First-principles data

crystal	case	theory	remark	result
P21/c Bi2O3(11-1) on Fm-3m Ar(111)	-	r²SCAN+rVV10	-	ideal work of separation (W_sep) 0.16 J/m^2; minimum distance across the interface d_min 3.39 angstrom; interface dipole potential step ΔV 0.13 eV
GeO2(110) [P42/mnm] with an YNiSb(110) [F-43m] overlayer	-	r²SCAN+rVV10	-	ideal work of separation (W_sep) 1.80 J/m^2; minimum distance across the interface d_min 2.16 angstrom; interface dipole potential step ΔV -2.02 eV
SrMg2N2(0001) [P-3m1] on Sc2O2S(0001) [P63/mmc]	-	r²SCAN+rVV10 with HSE06 band edges	-	band offset VBM(SrMg2N2) − VBM(Sc2O2S) 1.29 eV; band offset CBM(SrMg2N2) − CBM(Sc2O2S) 0.99 eV
substitutional Sc on the Ti site at the TiSi(101)/Si(001) interface	2D concentration of 1.69×10¹⁴ atoms per cm²	r²SCAN	an idealized interface; this method failed its lab check	dopant energy at the interface relative to that in bulk TiSi -0.13 eV; ΔSBH for electrons (doped − undoped) 0.00 eV
TiAl(001) [P4/mmm]/CrCl3(0001) [R-3] interface	-	r²SCAN+rVV10 with HSE06 band edges	this method failed a lab check: a barrier's change between two metals on one substrate	φBn 0.89 eV; φBp 3.03 eV
FeNi(101) [P4/mmm]/KO(110) [Cmce] interface	-	r²SCAN+rVV10 with HSE06 band edges	this method failed a lab check: a barrier's change between two metals on one substrate	φBn 2.34 eV; φBp 1.90 eV
CoSi2/BP(001) interface	-	r²SCAN	-	interfacial energy γ 1.45 J/m^2
Al0.6875Ga0.3125N/AlN heterojunction on a (10−10) AlN substrate	-	HSE06 with spin–orbit coupling	this method failed a lab check: barrier for holes	band offset VBM(Al0.6875Ga0.3125N) − VBM(AlN) 0.289 eV
KNb0.25Sb0.75O3/Y0.5Bi0.5ScO3 heterojunction on a (001) KNb0.25Sb0.75O3 substrate	-	a dielectric-dependent hybrid with spin–orbit coupling	this method failed a lab check: barrier for electrons	band offset CBM(Y0.5Bi0.5ScO3) − CBM(KNb0.25Sb0.75O3) 2.467 eV
crystalline Ti3Mg deposited on amorphous Al2O3	-	r²SCAN	a learned potential made the glass	vacuum work function of the electrode cleaved from the insulator 3.957 eV; rigid work of separation 3.688 J/m^2
interface between CuPd(110) and rhombohedral perovskite-type LaAlO3(11−20)	-	r²SCAN+rVV10 with HSE06 band edges	-	φBn 1.93 eV
Sr0.5Pb0.5TiO3/K0.5Na0.5TaO3 heterojunction on a (001) SrTiO3 substrate	-	a dielectric-dependent hybrid with spin–orbit coupling	this method failed a lab check: barrier for electrons	band offset CBM(K0.5Na0.5TaO3) − CBM(Sr0.5Pb0.5TiO3) 0.123 eV
RbHoS2(10-11) [R-3m] on Sc2Se3(001) [Fddd]	-	r²SCAN+rVV10 with HSE06 band edges	4f levels left out	band offset VBM(RbHoS2) − VBM(Sc2Se3) -1.07 eV; band offset CBM(RbHoS2) − CBM(Sc2Se3) 0.83 eV
Ti2AlN(10-10) [P63/mmc]/GeO2(100) [P42/mnm] interface	-	r²SCAN+rVV10 with HSE06 band edges	this method failed a lab check: a barrier's change between two metals on one substrate	φBn -0.13 eV; φBp 3.88 eV
Ca3WO6(001) [P21/c] with a PdS2(001) [Pbca] overlayer	-	r²SCAN+rVV10	-	ideal work of separation (W_sep) 0.67 J/m^2; minimum distance across the interface d_min 2.50 angstrom; interface dipole potential step ΔV 0.97 eV
LaAlO3(10-14) [R-3c] with an InTe(110) [Fm-3m] overlayer	-	r²SCAN+rVV10	this method failed a lab check: work of separation	ideal work of separation (W_sep) 0.57 J/m^2